DFT results

According to HSE06, the complex formed by the vacancy and the vacancy (VGe–VGe) in Ge (at the measured lattice, charge -3, spin 1/2, about C1 symmetry, nucleus: Ge with 3 Ge at 2.48 to 2.50 Å, 3.34 Å from the atom with the most spin) (remark: probably depends on the cell's size; sensitive to the k-mesh; rough, as it's sensitive to the k-mesh; the isotropic part lacks core polarization) has an isotropic ⁷³Ge hyperfine coupling a of -86.6 MHz and an axial ⁷³Ge hyperfine coupling b (A∥ = a + 2b) of -4.22 MHz.
At the HSE06 level, C on Si's site next to interstitial H in zinc-blende SiGe (space group F-43m) (an ordered alloy, charge 0, spin 1/2, about C3v symmetry, nucleus: Ge with 4 Si at 2.39 to 2.40 Å, 3.65 Å from the atom with the most spin, mean of 3 alike) (remark: the isotropic part lacks core polarization) shows an isotropic ⁷³Ge hyperfine coupling a of -18.0 MHz and an axial ⁷³Ge hyperfine coupling b (A∥ = a + 2b) of -1.50 MHz.
At the PBEsol on HSE06 geometries level, H in an interstitial position (H_i) in hexagonal GeO2 (charge 0, spin 1/2, about C1 symmetry, nucleus: Ge with 3 O at 1.78 to 1.82 Å, with the most spin) (remark: this charge is never the stable one; the isotropic part lacks core polarization) shows an isotropic ⁷³Ge hyperfine coupling a of -667 MHz and an axial ⁷³Ge hyperfine coupling b (A∥ = a + 2b) of -12.2 MHz.